Task: estimate the RPBE + defect scattering theory result for the Oᵢ–V(Al) center in intermetallic Al₆Re (Cmcm) (Al vacancy, Wyckoff position 8f) (remark: not checked against measurements; only the initial slope, as a whole at.% may add far less; only metastable, as the same atoms are lower as a pair).
Answer: isotropic average of the dilute-limit defect resistivity per at.% 67.5 μΩ cm per at.%

Q: What does RPBE + defect scattering theory give for Cl at a vacancy of Al near Al on Zr's site in intermetallic ZrAl (Cmcm) (remark: not checked against measurements; may depend on the cell's size)?
A: The isotropic average of the dilute-limit defect resistivity per at.% is 57.5 μΩ cm per at.%.

Task: estimate the LAK + defect scattering theory result for the Oᵢ–V(Al) center in intermetallic Al₃Ir (P6₃/mmc) (Al(4f) vacancy) (remark: not checked against measurements; the lattice has imaginary phonons in one or more functionals; may not be converged with the cell's size; a host atom left its site as it relaxed).
Answer: isotropic average of the dilute-limit defect resistivity per at.% 64.4 μΩ cm per at.%

Task: estimate the r2SCAN + defect scattering theory result for one added atom of aluminum in intermetallic NiAl (Pm3̄m) (occupying a Ni site after displacing its Ni atom) (remark: not checked against measurements; a host atom left its site as it relaxed; may depend on the cell's size).
Answer: residual resistivity per atomic percent in the dilute limit 11.5 μΩ cm per at.%

Task: estimate the LAK + defect scattering theory result for interstitial O next to a vacancy of Lu in LuSi (Cmcm) (remark: not checked against measurements; probably only metastable against splitting into two defects).
Answer: isotropic average of the dilute-limit defect resistivity per at.% 66.3 μΩ cm per at.%

Q: What does RPBE + defect scattering theory give for C at a vacancy of Cu near Cu on Al's site in intermetallic Cu₂Al₃ (P3̄m1) (single substitution at one Al site, Wyckoff 2d) (remark: not checked against measurements; may depend on the cell's size)?
A: The isotropic average of the dilute-limit defect resistivity per at.% is 31.9 μΩ cm per at.%.

Task: estimate the LAK + defect scattering theory result for the Nbᵢ–V(Co) center in cobalt silicide CoSi₂ (Fm3̄m) (in a hole beside the vacant site) (remark: not checked against measurements).
Answer: residual resistivity per atomic percent in the dilute limit 20.7 μΩ cm per at.%

Task: estimate the r2SCAN + defect scattering theory result for O at a vacancy of Pd near Pd on Al's site in intermetallic Pd₂Al₃ (P3̄m1) (replacing one 1a Al atom) (remark: not checked against measurements; less reliable, as a host atom has left its site; probably only metastable against splitting into two defects).
Answer: isotropic average of the dilute-limit defect resistivity per at.% 37.1 μΩ cm per at.%, specific residual resistivity along the a axis (dilute limit) 30.4 μΩ cm per at.% and c-axis residual resistivity per atomic percent in the dilute limit 50.6 μΩ cm per at.%

Q: What does PBEsol + defect scattering theory give for interstitial N next to a vacancy of Mo in Al8Mo3 (C2/m) (vacancy on the 2a Mo site, cell with β = 101°) (remark: not checked against measurements; only the initial slope, as a whole at.% may add far less; may not be converged with the cell's size)?
A: The isotropic average of the dilute-limit defect resistivity per at.% is 2400 μΩ cm per at.%.

Task: estimate the LAK + defect scattering theory result for P on Si's site near Si on Ti's site in TiSi (Pnma) (remark: not checked against measurements; only the initial slope, as a whole at.% may add far less).
Answer: isotropic average of the dilute-limit defect resistivity per at.% 73.7 μΩ cm per at.%

Task: estimate the LAK + defect scattering theory result for interstitial N next to a vacancy of Zr in Al3Zr (Pm-3m) (remark: not checked against measurements).
Answer: residual resistivity per atomic percent in the dilute limit 20.5 μΩ cm per at.%

Q: What does PBEsol + defect scattering theory give for the Nᵢ–V(Ta) center in intermetallic Al₃Ta (I4/mmm) (Al3Ti-type structure) (remark: not checked against measurements; only the initial slope, as a whole at.% may add far less; spin-orbit coupling would change it)?
A: The isotropic average of the dilute-limit defect resistivity per at.% is 107 μΩ cm per at.%.

Q: What does LAK + defect scattering theory give for the rearranged defect originating from C_Pt in platinum silicide PtSi (Pnma) (remark: not checked against measurements; the crystal distorts easily, so it may depend on the cell; a host atom left its site as it relaxed)?
A: The isotropic average of the dilute-limit defect resistivity per at.% is 42.1 μΩ cm per at.%.

Task: estimate the PBEsol + defect scattering theory result for interstitial C next to a vacancy of Ru in Ru2Si (Pnma) (vacancy on the 4c Ru site whose nearest neighbor is Si at 2.45 Å) (remark: not checked against measurements).
Answer: isotropic average of the dilute-limit defect resistivity per at.% 44.9 μΩ cm per at.%

Task: estimate the PBEsol + defect scattering theory result for one added atom of sulfur in nickel silicide NiSi (Pnma) (occupying a Ni site after displacing its Ni atom) (remark: not checked against measurements; a host atom left its site as it relaxed; another form may be the real one; another form has nearly the same energy).
Answer: isotropic average of the dilute-limit defect resistivity per at.% 35.6 μΩ cm per at.%

Task: estimate the LAK + defect scattering theory result for the Oᵢ–V(Hf) center in hafnium silicide HfSi (Pnma) (remark: not checked against measurements; only the initial slope, as a whole at.% may add far less; spin-orbit coupling would change it).
Answer: isotropic average of the dilute-limit defect resistivity per at.% 120 μΩ cm per at.%